{"compound": "La₂RhIn", "space_group": "Cmcm, No. 63", "method": "r²SCAN", "dNN(La–Rh) [Å]": 2.82, "dNN(Rh–In) [Å]": 2.83}
{"compound": "C₆H₂₀CuNiO₁₆", "space_group": "P1̄, No. 2", "method": "r2SCAN+U+rVV10", "dNN(H–O) [Å]": 0.98, "dNN(H–C) [Å]": 1.09, "dNN(C–O) [Å]": 1.25, "dNN(Cu–O) [Å]": 1.94, "dNN(Ni–O) [Å]": 2.04}
{"compound": "Nb3SeS3", "space_group": "P63/m", "method": "r²SCAN", "dNN(Nb–S) [Å]": 2.47, "dNN(Nb–Se) [Å]": 2.70}
{"compound": "FeSnSbO6", "space_group": "P-31c", "method": "r2SCAN+U", "dNN(Sb–O) [Å]": 1.99, "dNN(Sn–O) [Å]": 2.06, "dNN(Fe–O) [Å]": 2.08}
{"compound": "RbHg₂", "space_group": "Imma, No. 74", "method": "r²SCAN", "Hg–Hg nearest-neighbor distance [Å]": 3.12, "dNN(Rb–Hg) [Å]": 3.70}
{"compound": "ZrPt₂Au", "space_group": "I4̄m2, No. 119", "method": "r²SCAN", "dNN(Pt–Au) [Å]": 2.81, "dNN(Zr–Pt) [Å]": 2.81}
{"compound": "Nb2V3Ge", "space_group": "P63/mmc", "method": "r²SCAN", "V–V nearest-neighbor distance [Å]": 2.39, "dNN(V–Ge) [Å]": 2.59, "dNN(Nb–Ge) [Å]": 2.90}
{"compound": "LaBr₃", "space_group": "Cmcm, No. 63", "method": "r2SCAN+rVV10", "dNN(La–Br) [Å]": 2.98}
{"compound": "Ca₂CuZn₃Ga₄", "space_group": "P4̄m2, No. 115", "method": "r²SCAN", "dNN(Zn–Ga) [Å]": 2.48, "dNN(Cu–Ga) [Å]": 2.49, "dNN(Ca–Ga) [Å]": 3.19}
{"compound": "Na2LiFeN2", "space_group": "Ibam", "method": "r2SCAN+rVV10", "dNN(Fe–N) [Å]": 1.87, "dNN(Li–N) [Å]": 2.02, "dNN(Na–N) [Å]": 2.73}
{"compound": "TaNb₂C₂", "space_group": "R3̄m, No. 166", "method": "r²SCAN", "dNN(Nb–C) [Å]": 2.18, "dNN(Ta–C) [Å]": 2.24}
{"compound": "CaPt₂Zn₃", "space_group": "P6/mmm, No. 191", "method": "r²SCAN", "dNN(Pt–Zn) [Å]": 2.55, "dNN(Ca–Pt) [Å]": 3.01}
{"compound": "Sc2S3-type Lu₂Se₃", "method": "r2SCAN+rVV10", "dNN(Lu–Se) [Å]": 2.78}
{"compound": "Mg₂Ag₃Zn", "space_group": "Cmmm, No. 65", "method": "r²SCAN", "dNN(Ag–Zn) [Å]": 2.68, "dNN(Mg–Ag) [Å]": 2.83}
{"compound": "Y₂CuAuSi₂", "space_group": "P6̄m2, No. 187", "method": "r²SCAN", "dNN(Au–Si) [Å]": 2.41, "dNN(Cu–Si) [Å]": 2.41, "dNN(Y–Si) [Å]": 3.07}
{"compound": "K₃Sr₂Cl₇", "space_group": "I4/mmm, No. 139", "method": "r2SCAN+rVV10", "dNN(Sr–Cl) [Å]": 2.77, "dNN(K–Cl) [Å]": 2.97}
{"compound": "Na₅InO₄", "space_group": "Pbca, No. 61", "method": "r²SCAN", "dNN(In–O) [Å]": 2.07, "dNN(Na–O) [Å]": 2.28}
{"compound": "Ti₂NbAl₃", "space_group": "Cmmm, No. 65", "method": "r²SCAN", "Al–Al nearest-neighbor distance [Å]": 2.79, "Ti–Ti nearest-neighbor distance [Å]": 2.81, "dNN(Ti–Nb) [Å]": 2.82}
{"compound": "Bi₃BO₆", "space_group": "Pnma, No. 62", "method": "r²SCAN", "dNN(B–O) [Å]": 1.43, "dNN(Bi–O) [Å]": 2.07}
{"compound": "Sr2Mg4InSn3", "space_group": "P-4m2", "method": "r²SCAN", "dNN(Mg–Sn) [Å]": 2.76, "dNN(Mg–In) [Å]": 2.93, "dNN(Sr–Sn) [Å]": 3.62}
{"compound": "La2Ru3Ge", "space_group": "R-3m", "method": "r²SCAN", "dNN(Ru–Ge) [Å]": 2.60, "dNN(La–Ru) [Å]": 2.93}
{"compound": "TlZrPS₅", "space_group": "P1̄, No. 2", "method": "r2SCAN+rVV10", "dNN(P–S) [Å]": 1.98, "dNN(Zr–S) [Å]": 2.43, "dNN(Tl–S) [Å]": 3.20}
{"compound": "Nb3V8Sb", "space_group": "P3m1", "method": "r²SCAN", "V–V nearest-neighbor distance [Å]": 2.48, "dNN(Nb–V) [Å]": 2.91, "dNN(V–Sb) [Å]": 2.96}
{"compound": "tavorite Fe(SO₄)F", "space_group": "P1̄, No. 2", "method": "r2SCAN+U", "dNN(S–O) [Å]": 1.47, "dNN(Fe–F) [Å]": 1.93}